[EAM (force field)] FeCoPd (P3m1): lowest optical phonon at the zone centre (negative if imaginary) = 87.32 cm⁻¹
[PET-OMat-S (machine-learned potential)] PdPt3Ge4 (Pm): lowest optical phonon at the zone centre (negative if imaginary) = 44.15 cm⁻¹
[PET-OMAD-S (machine-learned potential)] Pb2NCl (R-3m): lowest optical phonon at the zone centre (negative if imaginary) = 51.43 cm⁻¹
[DFT (PBE)] L12 ScPt3, on the lattice of TiPt3: lowest optical phonon at the zone centre (negative if imaginary) = 129.5 cm⁻¹
[PET-OMat-S (machine-learned potential)] PbCdSSe (Pmm2): lowest optical phonon at the zone centre (negative if imaginary) = 32.07 cm⁻¹
[DFT (PBEsol)] CdVO3 (Cmmm): lowest optical phonon at the zone centre (negative if imaginary) = -183.3 cm⁻¹
[EAM (force field)] Ni3Au (Imm2): lowest optical phonon at the zone centre (negative if imaginary) = 80.70 cm⁻¹
[DFT-LDA] LiPdAl2 (Fm-3m): lowest optical phonon at the zone centre (negative if imaginary) = 202.1 cm⁻¹
[PBE+D3(BJ)] In2GaAlO6 (P-6m2): lowest optical phonon at the zone centre (negative if imaginary) = 85.15 cm⁻¹
[DFT (PBE)] Cd3GaN (Pm-3m): lowest optical phonon at the zone centre (negative if imaginary) = -34.45 cm⁻¹
[PET-MAD-S 1.6 (machine-learned potential)] PbAlS2F (P4/mmm), +6.75% shear strain between [001] and [100]: lowest optical phonon at the zone centre (negative if imaginary) = -49.52 cm⁻¹
[DFT-LDA] Au2O2Se (I4/mmm): lowest optical phonon at the zone centre (negative if imaginary) = -228.0 cm⁻¹
[PET-OMat-S (machine-learned potential)] Mn2PdAu (Fm-3m) (remark: not the ground state): lowest optical phonon at the zone centre (negative if imaginary) = 81.40 cm⁻¹
[MACE-MPA-0 (machine-learned potential)] L10 AuAg (P4/mmm): lowest optical phonon at the zone centre (negative if imaginary) = 87.20 cm⁻¹
[DFT (PBEsol)] SnSi3 (R3m), +1.5% uniaxial strain along [11-20], other dimensions held: lowest optical phonon at the zone centre (negative if imaginary) = 73.45 cm⁻¹
[PBE+D3(BJ)] SbGaAs2 (P3m1): lowest optical phonon at the zone centre (negative if imaginary) = 18.35 cm⁻¹